Calculated properties

Q: What does DFT-PBEsol give for monoclinic HfTiGe2O8 (Pm) (uniaxial strain ∥ [010]: +2.4%)?
A: The calculated band gap is 3.41 eV.